| formula | symmetry | functional | computed band gap with SOC [eV] |
|---|---|---|---|
| La4PdAgAu2 | R-3m | r²SCAN | 0.00 |
| Co2VTe3 | P21/m | r2SCAN+rVV10 | 0.00 |
| YHf2Zn6 | P6/mmm | r²SCAN | 0.00 |
| NiPt2Te4 | C2/m | HSE | 0.00 |
| InSn2Te3 | P-3m1 | r2SCAN+rVV10 | 0.00 |
| Sr2Pd2Au | Immm | r²SCAN | 0.00 |
| Cs4CaCd3F12 | Im-3m | HSE | 5.99 |
| In2Se | Pnnm | HSE | 0.00 |